AgLiZnTe2 (space group P3m1) was studied in AFQMC, where its cohesive energy per atom equals 2.579 eV per atom.

Ag3InAl2Se6 (space group I-4) was studied in DFT-PBEsol, where its V/N equals 25 Å³/atom.

ordered Ge0.4Si0.6 (space group R3m) was studied in DFT-HSE06, where its computed minimum direct band gap equals 1.728 eV.

Within SevenNet-0 (machine-learned potential), VNi2 (space group Cmcm) (remark: without LO-TO splitting) is found to have a highest phonon wavenumber at q = 0 (without LO–TO splitting) of 284 1/cm.

ordered ReSSe0.5Te0.5 (space group P3m1) was studied in rev-vdW-DF2 (remark: without LO-TO splitting), where its highest phonon wavenumber at q = 0 (without LO–TO splitting) equals 382 1/cm.

Within DFT-HSE06, antiperovskite Sr3SnO (space group Pm-3m) (-1.2% biaxial strain in the (001) plane) (remark: doubtful: the result may have an error that comes from the set-up or the analysis) is found to have an average in-plane stress (σ_xx + σ_yy)/2 (tensile > 0) of -1.764 GPa.

1T-NbSe2 (space group P-3m1) was studied in HSE06+D3(BJ) (remark: without LO-TO splitting), where its highest phonon wavenumber at q = 0 (without LO–TO splitting) equals 336 1/cm.

Within RS-DDH, CaMg2P2O8 (space group P-3) is found to have a computed minimum direct band gap of 9.043 eV.

Within r2SCAN0+SOC, Ga5PAsSb3 (space group R3m) (+0.8% biaxial strain in the (10-10) plane) is found to have a V/N of 26 Å³/atom.

Ca2GeS3 (space group P-3m1) was studied in PET-MAD-S 1.6 (machine-learned potential), where its heat of formation equals -1.7 eV per atom.

Ge3S3SeTe2 (space group P31m) was studied in r2SCAN+D3(BJ), where its average DOS within approximately ±0.2 eV of the Fermi level equals 0.461 states/eV per atom.

Within DFT-HSE06, PdNi2Al3 (space group P4/mmm) is found to have a computed VBM–CBM gap of 0.0 eV.

PtSnSe (space group Pca21) was studied in CAM-B3LYP, where its computed minimum direct band gap equals 3.052 eV.

Within HISS, V2CrW3Pt6 (space group C2/m) (remark: not the ground state; doubtful) is found to have a V/N of 15 Å³/atom.

Within DFT-r2SCAN, CrB-type NbB is found to have an electron-phonon interaction constant lambda of 0.251 and an electronic mean free path at T = 300 K of 16.12 nm.

BeZn2CdSeTe3 (space group Pm) was studied in DFT-PBEsol, where its V/N equals 26 Å³/atom.

AlAsO4 (space group Cmmm) was studied in DFT-PBEsol, where its static relative permittivity equals 12.

Within DFT-r2SCAN, BaHCl2 (space group P2/m) is found to have a static relative permittivity of 8.

CuAlSeTe (space group I212121) was studied in DFT-PBEsol, where its V/N equals 24 Å³/atom.

Within DFT-PBEsol, AgSc2AsSe2 (space group I-4m2) is found to have a V/N of 27 Å³/atom.

Within DFT-PBEsol, TiSe2 (space group P21/c) is found to have a frequency of the lowest Γ-point optical mode (negative values denote imaginary frequencies) of 49.97 1/cm.

W2AuPd3 (space group Pmm2) (+1.6% uniaxial strain along [001]) was studied in DFT-PBEsol, where its frequency of the lowest Γ-point optical mode (negative values denote imaginary frequencies) equals 73.17 1/cm.

CaMg3Se4 (space group Pm-3m) was studied in DFT-PBEsol, where its directional harmonic mean hole mass ⟨1/m_h*⟩⁻¹ equals 0.320 mₑ, its shear modulus (VRH average) equals 40.06 GPa, its polycrystalline Young's modulus (Hill) equals 98.54 GPa, its largest normal-mode wavenumber at the simulation cell's Brillouin-zone center equals 264.6 1/cm, its energy of mixing ΔE_mix (reference states: MgSe and CaSe, both in space group Fm-3m) equals 47.82 meV atom⁻¹ and its Poisson's ratio (Voigt–Reuss–Hill average) equals 0.230.

Mg5PdZn (space group P4/mmm) was studied in DFT-PBEsol, where its single-crystal elastic constant C33 equals 65.42 GPa, its single-crystal elastic constant C44 equals 41.62 GPa, its Poisson's ratio (Voigt–Reuss–Hill average) equals 0.269, its v_L (polycrystal) equals 5.047 km s⁻¹, its shear sound speed (polycrystalline) equals 2.840 km s⁻¹ and its Debye characteristic temperature from elastic data equals 347.7 K.